{"formula": "La₄Pt₃Au", "sg": "Pmm2", "xc": "PET-OMat-S (machine-learned potential)", "Voigt–Reuss–Hill shear modulus [GPa]": 17.38, "Hill-averaged Young's modulus [GPa]": 48.50, "Poisson's ratio (Hill)": 0.395, "longitudinal wave speed c_L in a polycrystal [km s⁻¹]": 3.072, "isotropic aggregate V_S [km s⁻¹]": 1.279, "Θ_D (elastic) [K]": 145.2}
{"formula": "Ta2Nb4As3N3", "sg": "Cm", "xc": "PET-OMAD-S (machine-learned potential)", "Voigt–Reuss–Hill shear modulus [GPa]": 126.8, "Hill-averaged Young's modulus [GPa]": 320.9, "Poisson's ratio (Hill)": 0.265, "longitudinal wave speed c_L in a polycrystal [km s⁻¹]": 6.313, "isotropic aggregate V_S [km s⁻¹]": 3.568, "Θ_D (elastic) [K]": 491.4}
{"formula": "ordered AlP₀.₈As₀.₂", "sg": "R3̄m", "xc": "PET-OMAD-S (machine-learned potential)", "Voigt–Reuss–Hill shear modulus [GPa]": 46.79, "Hill-averaged Young's modulus [GPa]": 121.6, "c11 [GPa]": 161.8, "c12 [GPa]": 65.79, "c13 [GPa]": 77.16, "c33 [GPa]": 144.2}
{"formula": "Sr₂LiAl₇", "sg": "P4̄m2", "xc": "GGA-PBEsol", "Voigt–Reuss–Hill shear modulus [GPa]": 34.90, "Hill-averaged Young's modulus [GPa]": 85.48, "c11 [GPa]": 86.56, "c12 [GPa]": 30.96, "c13 [GPa]": 31.78, "c33 [GPa]": 105.5}
{"formula": "ordered InP₀.₃₇₅Sb₀.₆₂₅", "sg": "Cm", "case": "Cm order with 54% unlike pairs", "xc": "PET-OMat-S (machine-learned potential)", "Voigt–Reuss–Hill shear modulus [GPa]": 22.48, "Hill-averaged Young's modulus [GPa]": 57.46, "Poisson's ratio (Hill)": 0.278, "Vickers hardness (empirical model) [GPa]": 3.395, "longitudinal wave speed c_L in a polycrystal [km s⁻¹]": 3.755, "isotropic aggregate V_S [km s⁻¹]": 2.082}
{"formula": "Mn3Mg3Se2Te4", "sg": "Cm", "xc": "SevenNet-l3i5 (machine-learned potential)", "Voigt–Reuss–Hill shear modulus [GPa]": 12.04, "Hill-averaged Young's modulus [GPa]": 32.66, "Poisson's ratio (Hill)": 0.356, "longitudinal wave speed c_L in a polycrystal [km s⁻¹]": 3.635, "isotropic aggregate V_S [km s⁻¹]": 1.719, "Θ_D (elastic) [K]": 183.8}
{"formula": "Ta₂W₃", "sg": "I4/mmm", "xc": "PET-OMat-S (machine-learned potential)", "Voigt–Reuss–Hill shear modulus [GPa]": 86.73, "Hill-averaged Young's modulus [GPa]": 233.0, "c11 [GPa]": 380.4, "c12 [GPa]": 185.7, "c13 [GPa]": 183.2, "c33 [GPa]": 369.6, "experimental value": "Ta0.4W0.6 (alloy, Im-3m): Young's modulus 290 GPa (polycrystal, powder metallurgy, read from smoothed curve)"}
{"formula": "Sr₃Ni₂O₅", "sg": "Immm", "xc": "MACE-MPA-0 (machine-learned potential)", "Voigt–Reuss–Hill shear modulus [GPa]": 48.55, "Hill-averaged Young's modulus [GPa]": 119.9, "Poisson's ratio (Hill)": 0.235, "longitudinal wave speed c_L in a polycrystal [km s⁻¹]": 5.155, "isotropic aggregate V_S [km s⁻¹]": 3.035, "Θ_D (elastic) [K]": 410.7}
{"formula": "Fe3Co2PdNi6", "sg": "Pmm2", "xc": "MACE-MPA-0 (machine-learned potential)", "Voigt–Reuss–Hill shear modulus [GPa]": 93.05, "Hill-averaged Young's modulus [GPa]": 240.8, "Poisson's ratio (Hill)": 0.294, "longitudinal wave speed c_L in a polycrystal [km s⁻¹]": 6.008, "isotropic aggregate V_S [km s⁻¹]": 3.247, "Θ_D (elastic) [K]": 475.7}
{"formula": "Li₂WS₄", "sg": "I4̄2m", "xc": "rev-vdW-DF2", "Voigt–Reuss–Hill shear modulus [GPa]": 8.85, "Hill-averaged Young's modulus [GPa]": 21.94, "c11 [GPa]": 45.31, "c12 [GPa]": 3.09, "c13 [GPa]": 8.61}
{"formula": "Gd₃O₂F₄", "sg": "I4/mmm", "xc": "SevenNet-0 (machine-learned potential)", "Voigt–Reuss–Hill shear modulus [GPa]": 43.91, "Hill-averaged Young's modulus [GPa]": 112.6, "c11 [GPa]": 133.1, "c12 [GPa]": 50.65, "c13 [GPa]": 57.08, "c33 [GPa]": 188.8}
{"formula": "Sr2Mg2SiGe", "sg": "Pmc21", "xc": "MACE-MPA-0 (machine-learned potential)", "Voigt–Reuss–Hill shear modulus [GPa]": 28.62, "Hill-averaged Young's modulus [GPa]": 70.12, "Poisson's ratio (Hill)": 0.225, "longitudinal wave speed c_L in a polycrystal [km s⁻¹]": 4.806, "isotropic aggregate V_S [km s⁻¹]": 2.863, "Θ_D (elastic) [K]": 319.6}
{"formula": "PuS", "sg": "P6₃/mmc", "case": "started as NiAs type", "xc": "SevenNet-0 (machine-learned potential)", "remark": "doubtful: it relaxed to a cell whose proportions differ from the given one's by over 8%", "Voigt–Reuss–Hill shear modulus [GPa]": 27.80, "Hill-averaged Young's modulus [GPa]": 72.53, "ΔE (vs. Pm3̄m phase) [meV per atom]": -78.42, "Poisson's ratio (Hill)": 0.304, "longitudinal wave speed c_L in a polycrystal [km s⁻¹]": 3.115, "isotropic aggregate V_S [km s⁻¹]": 1.651}
{"formula": "GdNiSi", "sg": "I41md", "xc": "SevenNet-0 (machine-learned potential)", "Voigt–Reuss–Hill shear modulus [GPa]": 26.69, "Hill-averaged Young's modulus [GPa]": 73.38, "c11 [GPa]": 119.1, "c12 [GPa]": 76.90, "c13 [GPa]": 88.74, "c33 [GPa]": 140.7}
{"formula": "Mg₂C", "sg": "Fm3̄m", "xc": "optB86b-vdW", "Voigt–Reuss–Hill shear modulus [GPa]": 83.59, "Hill-averaged Young's modulus [GPa]": 193.8, "c11 [GPa]": 284.9, "c12 [GPa]": -0.24, "c44 [GPa]": 57.59}
{"formula": "PbSi₆C₃Ge₄", "sg": "R3m", "xc": "PET-MAD-S 1.6 (machine-learned potential)", "Voigt–Reuss–Hill shear modulus [GPa]": 50.63, "Hill-averaged Young's modulus [GPa]": 129.5, "c11 [GPa]": 165.3, "c12 [GPa]": 60.48, "c13 [GPa]": 55.42, "c33 [GPa]": 211.5}
{"formula": "ordered Zr₀.₅Ti₀.₅S₂", "sg": "C2/m", "xc": "r2SCAN+D3(BJ)", "Voigt–Reuss–Hill shear modulus [GPa]": 28.61, "Hill-averaged Young's modulus [GPa]": 69.67, "Poisson's ratio (Hill)": 0.218}
{"formula": "Fe₅Co₄Ni", "sg": "P4/m", "xc": "MEAM (force field)", "Voigt–Reuss–Hill shear modulus [GPa]": 72.54, "Hill-averaged Young's modulus [GPa]": 195.0, "c11 [GPa]": 317.5, "c12 [GPa]": 115.3, "c13 [GPa]": 192.9, "c33 [GPa]": 239.5}
{"formula": "AuAlSe₂", "sg": "R3̄m", "xc": "vdW-DF2", "Voigt–Reuss–Hill shear modulus [GPa]": 17.72, "Hill-averaged Young's modulus [GPa]": 47.59, "Poisson's ratio (Hill)": 0.343}
{"formula": "Co₇Al₂", "sg": "P3̄m1", "xc": "PET-OMat-S (machine-learned potential)", "Voigt–Reuss–Hill shear modulus [GPa]": 61.56, "Hill-averaged Young's modulus [GPa]": 165.6, "c11 [GPa]": 313.4, "c12 [GPa]": 132.2, "c13 [GPa]": 91.52, "c33 [GPa]": 345.8}
{"formula": "ordered Sr₀.₅Ca₀.₅Sn₂", "sg": "P2/m", "xc": "WC", "Voigt–Reuss–Hill shear modulus [GPa]": 18.20, "Hill-averaged Young's modulus [GPa]": 47.22, "Poisson's ratio (Hill)": 0.297, "longitudinal wave speed c_L in a polycrystal [km s⁻¹]": 3.430, "isotropic aggregate V_S [km s⁻¹]": 1.842, "Θ_D (elastic) [K]": 194.7}
{"formula": "vacancy-ordered double perovskite Rb2SnCl6", "sg": "Fm-3m", "xc": "GGA-PBEsol", "Voigt–Reuss–Hill shear modulus [GPa]": 7.30, "Hill-averaged Young's modulus [GPa]": 18.58, "c11 [GPa]": 20.63, "c12 [GPa]": 10.08, "c44 [GPa]": 9.08}
{"formula": "Ag₃AsSe₄", "sg": "P4̄3m", "xc": "PET-MAD-S 1.6 (machine-learned potential)", "Voigt–Reuss–Hill shear modulus [GPa]": 11.36, "Hill-averaged Young's modulus [GPa]": 31.58, "c11 [GPa]": 56.99, "c12 [GPa]": 43.33, "c44 [GPa]": 15.97, "Poisson's ratio (Hill)": 0.390}
{"formula": "ScTlSe₂", "sg": "R3̄m", "xc": "r²SCAN", "Voigt–Reuss–Hill shear modulus [GPa]": 28.22, "Hill-averaged Young's modulus [GPa]": 70.83, "c11 [GPa]": 87.36, "c12 [GPa]": 25.31, "c13 [GPa]": 30.18}
{"formula": "InAl3PBi3", "sg": "Pmm2", "xc": "PET-OMAD-S (machine-learned potential)", "Voigt–Reuss–Hill shear modulus [GPa]": 19.94, "Hill-averaged Young's modulus [GPa]": 52.31, "Poisson's ratio (Hill)": 0.311, "longitudinal wave speed c_L in a polycrystal [km s⁻¹]": 3.490, "isotropic aggregate V_S [km s⁻¹]": 1.827, "Θ_D (elastic) [K]": 196.6}
{"formula": "Hf₂WC₂N", "sg": "Imm2", "xc": "PET-MAD-S 1.6 (machine-learned potential)", "Voigt–Reuss–Hill shear modulus [GPa]": 135.5, "Hill-averaged Young's modulus [GPa]": 346.0, "Poisson's ratio (Hill)": 0.277, "longitudinal wave speed c_L in a polycrystal [km s⁻¹]": 5.619, "isotropic aggregate V_S [km s⁻¹]": 3.121, "Θ_D (elastic) [K]": 458.2}
{"formula": "Ag₂HgSiS₂Te₂", "sg": "Aem2", "xc": "PET-OMat-S (machine-learned potential)", "Voigt–Reuss–Hill shear modulus [GPa]": 12.75, "Hill-averaged Young's modulus [GPa]": 33.80, "Poisson's ratio (Hill)": 0.326, "longitudinal wave speed c_L in a polycrystal [km s⁻¹]": 2.977, "isotropic aggregate V_S [km s⁻¹]": 1.514, "Θ_D (elastic) [K]": 165.4}
{"formula": "Ag₃Al₅", "sg": "Cm", "xc": "PET-MAD-S 1.6 (machine-learned potential)", "Voigt–Reuss–Hill shear modulus [GPa]": 32.78, "Hill-averaged Young's modulus [GPa]": 87.66, "Poisson's ratio (Hill)": 0.337, "longitudinal wave speed c_L in a polycrystal [km s⁻¹]": 4.787, "isotropic aggregate V_S [km s⁻¹]": 2.373, "Θ_D (elastic) [K]": 312.4}
{"formula": "Mg₄PdHg₂", "sg": "R3̄m", "case": "on the lattice of Mg4PdZn2", "xc": "MACE-MPA-0 (machine-learned potential)", "Voigt–Reuss–Hill shear modulus [GPa]": 28.01, "Hill-averaged Young's modulus [GPa]": 75.79, "c11 [GPa]": 129.6, "c12 [GPa]": 74.28, "c13 [GPa]": 56.72, "c33 [GPa]": 137.4}
{"formula": "TaNi6Sb", "sg": "P4/mmm", "xc": "MACE-MPA-0 (machine-learned potential)", "Voigt–Reuss–Hill shear modulus [GPa]": 80.48, "Hill-averaged Young's modulus [GPa]": 210.0, "c11 [GPa]": 295.7, "c12 [GPa]": 136.7, "c13 [GPa]": 130.2, "c33 [GPa]": 236.5}
{"formula": "VCoGe", "sg": "P6₃mc", "xc": "PET-OMat-S (machine-learned potential)", "Voigt–Reuss–Hill shear modulus [GPa]": 47.40, "Hill-averaged Young's modulus [GPa]": 127.5, "ΔE (vs. P4/nmm phase) [meV per atom]": -209.6, "Poisson's ratio (Hill)": 0.345, "longitudinal wave speed c_L in a polycrystal [km s⁻¹]": 5.076, "isotropic aggregate V_S [km s⁻¹]": 2.471}
{"formula": "MgTiZn", "sg": "P4/nmm", "xc": "PET-OMat-S (machine-learned potential)", "Voigt–Reuss–Hill shear modulus [GPa]": 36.01, "Hill-averaged Young's modulus [GPa]": 90.82, "c11 [GPa]": 88.51, "c12 [GPa]": 46.36, "c13 [GPa]": 52.93, "c33 [GPa]": 89.11}